DFT results

| Compound | Case | Theory | Remark | E(+3/0) − E<sub>V</sub>, with E<sub>V</sub> of amorphous In<sub>2</sub>O<sub>3</sub> [eV] |
|---|---|---|---|---|
| near-interface O vacancy with added NH, for a-HfO<sub>2</sub> on a-In<sub>2</sub>O<sub>3</sub> | a-HfO<sub>2</sub> side of interface 1, d = 0.0 Å | TASK | one site in one model; the glass itself may hold the carrier; the passivant doesn't stay bonded at the defect; the defect moves or rebonds away from this site; includes a wider rearrangement of the stack; the same calculation in HSE06 missed its lab check | 0.84 |